DFT results

Cu(100), with half a layer of Cl in fourfold hollows (c(2×2)), recoil ejection of Cu from the surface, kick along the outward normal to the Cu atom, which has 8 Cu-Cu and 2 Cu-Cl bonds to the surface and lies 1.66 Å below the highest atom, 1.01 nm² cell at 0 K
functional: DFT (r2SCAN)
mean length of its Cu-Cu bonds to the surface (before the kick): 2.53 Å
mean length of its Cu-Cl bonds to the surface (before the kick): 2.44 Å
Bader charge of the kicked Cu (before the kick): 0.25 e
mean Bader charge of the Cl bonded to it (before the kick): -0.53 e
mean Bader charge of the Cu bonded to it (before the kick): 0.13 e